DFT results

Li2Tc4O9 (space group P-3c1, no. 165) was studied in r2SCAN, where its largest atom-resolved magnetic moment equals 1.51 Bohr magnetons, its Js equals 0.00 T and its energy gain of the FM state over the most stable alternative spin configuration equals -192 meV per magnetic atom.